the reaction Sc(Me-amd)Cp2* → Sc(cyclo[CCHCHCHCH])(Me-amd)(Cp)* + H* on Sc/Si-terminated ScSi(010) (axes c < a < b) (Me-amd: N,N'-dimethylacetamidinate) was studied in optB88-vdW//rev-vdW-DF2 (remark: the same calculation in rev-vdW-DF2 missed its lab check; an adsorbate's ring lies on the surface, and has nearly left its metal), where its activation barrier from the adsorbed reactant equals 0.95 eV.